Crystal	Case	Method	Remark	Result
AbC BcA-stacked parallel MgBr2-on-HfSe2 heterobilayer	anion positions in capital letters, lowest plane first, strained to remove the lattice mismatch	HSE06-D3(BJ) on r2SCAN+rVV10 geometries	not checked against measurements	out-of-plane potential difference (top minus bottom, in vacuum) 51.7 mV
an antiparallel bilayer of MgBr2 on ZrSe2 midway between AbC AcB and AbC BaC stacking	sites lettered from the bottom, anions in capitals, strained to a common lattice	optB86b-vdW	not checked against measurements	out-of-plane potential difference (top minus bottom, in vacuum) 122.3 mV
SnSSe (Se-Sn-S from the bottom) on SnS2 bilayer with the top layer displaced halfway from the AbC AcB toward the AbC BaC stacking	anion positions in capital letters, lowest plane first, strained to remove the lattice mismatch	rev-vdW-DF2	not checked against measurements	out-of-plane potential difference (top minus bottom, in vacuum) -250.2 mV
bilayer of GaSe-type In2SSe (S-In-In-Se from the bottom) on InSe in AbbA CbbC stacking	anion positions in capital letters, lowest plane first, strained to remove the lattice mismatch	optB86b-vdW	not checked against measurements	out-of-plane potential difference (top minus bottom, in vacuum) 167.2 mV; rigid-layer shear (C) mode frequency 15.0 cm^-1; ω_LBM (rigid layers) 22.9 cm^-1
parallel bilayer of GaSe-type InS on SnSe2 midway between AbC AbbA and AbC BccB stacking	anion positions in capital letters, lowest plane first, strained to remove the lattice mismatch	optB86b-vdW	not checked against measurements	out-of-plane potential difference (top minus bottom, in vacuum) 10.3 mV
6-layer stack of BN in Ab Bc Ca Bc Ab Bc stacking	stacking order: bottom → top, anions: uppercase	HSE06-D3(BJ) on r2SCAN+rVV10 geometries	not checked against measurements	out-of-plane potential difference (top minus bottom, in vacuum) 108.0 mV; vertical 2D polarization (up is positive) 0.956 pC/m
bilayer with ZrS2 below and SnSSe above, AbC AcB stacking, SnSSe layered S-Sn-Se from the bottom	anion positions in capital letters, lowest plane first, strained to remove the lattice mismatch	rev-vdW-DF2	not checked against measurements	out-of-plane potential difference (top minus bottom, in vacuum) 345.6 mV; rigid-layer shear (C) mode frequency 18.4 cm^-1; ω_LBM (rigid layers) 35.7 cm^-1
a parallel bilayer of CdCl2 on SnSe2 in AbC CaB stacking	sites lettered from the bottom, anions in capitals, strained to a common lattice	rev-vdW-DF2	not checked against measurements	out-of-plane potential difference (top minus bottom, in vacuum) 44.7 mV
a 6-layer stack of WSe2 in AbA CaC BcB CaC AbA BcB stacking	sites lettered from the bottom, anions in capitals	HSE06-D3(BJ) on r2SCAN+rVV10 geometries	not checked against measurements	out-of-plane potential difference (top minus bottom, in vacuum) -46.6 mV; vertical 2D polarization (up is positive) -0.413 pC/m
a bilayer of GaSe-type Ga2SSe (S-Ga-Ga-Se from the bottom) on HfS2 in AbC BaaB stacking	sites lettered from the bottom, anions in capitals, strained to a common lattice	optB86b-vdW	not checked against measurements	out-of-plane potential difference (top minus bottom, in vacuum) 212.7 mV; rigid-layer shear (C) mode frequency 12.7 cm^-1; ω_LBM (rigid layers) 28.5 cm^-1
MgCl2 layer stacked antiparallel on SnS2 in the stacking midway between AbC AcB and AbC BaC	anion positions in capital letters, lowest plane first, strained to remove the lattice mismatch	HSE06-D3(BJ) on r2SCAN+rVV10 geometries	not checked against measurements	out-of-plane potential difference (top minus bottom, in vacuum) 62.5 mV
parallel bilayer of GaSe-type AlSe on PtSe2 midway between AbC AbbA and AbC BccB stacking	anion positions in capital letters, lowest plane first, strained to remove the lattice mismatch	HSE06-D3(BJ) on r2SCAN+rVV10 geometries	not checked against measurements	out-of-plane potential difference (top minus bottom, in vacuum) 129.7 mV
AbC CbA-stacked ZrSSe/ZrS2 heterobilayer with ZrSSe on top, ordered Se-Zr-S from the bottom	anion positions in capital letters, lowest plane first, strained to remove the lattice mismatch	optB86b-vdW	not checked against measurements	out-of-plane potential difference (top minus bottom, in vacuum) 80.6 mV
a bilayer of ZrSSe (Se-Zr-S from the bottom) on GaSe midway between AbbA BaC and AbbA CbA stacking	sites lettered from the bottom, anions in capitals, strained to a common lattice	HSE06-D3(BJ) on r2SCAN+rVV10 geometries	not checked against measurements	out-of-plane potential difference (top minus bottom, in vacuum) 17.6 mV